Calculated properties

At the DFT (LDA) level, a thin (101)-oriented layer of RuNi (t$_{film}$ ≈ 8 Å, surface ∥ parent {111}_cubic, outermost Ni → Ag) shows an electronic density of states near the Fermi level (within about 0.2 eV) of 1.355 states/eV per atom.